Q: What does Boltzmann transport at a constant relaxation time (r2SCAN's bands fitted to HSE06's, with spin-orbit coupling) give for HfTeS (C2/m)?
A: The inertial (conductivity) effective mass at 300 K with 10²⁰ holes/cm³ is 0.27 m_e, the constant-relaxation-time thermoelectric power for 10²⁰ holes/cm³ at 300 K is 73 uV/K, the peak σS² along the most favorable axis relative to σS² along the least favorable axis at equal n-type doping (300 K) is 8.0, the p-type power factor anisotropy at 300 K (best-axis peak over worst-axis value at the same doping) is 232.4, the complexity factor (n-type, 10²⁰ carriers/cm³, 300 K) is 3.9 and the Fermi surface complexity factor at 300 K for a hole concentration of 10²⁰ cm⁻³ is 2.8.